Calculated properties

According to r²SCAN on HSE06 geometries, zinc incorporated on the silicon sublattice in 4H-SiC (4H polytype, charge -1, spin 1/2, on the hexagonal site of Si, about Cs symmetry, nucleus: C with 4 Si at 1.89 to 1.90 Å, 2.93 Å from the atom with the most spin, mean of 2 alike) (remark: in a test radical the isotropic part was over 25% off the all-electron value) has an isotropic ¹³C hyperfine coupling a of 14.6 MHz and an axial ¹³C hyperfine coupling b (A∥ = a + 2b) of 6.25 MHz.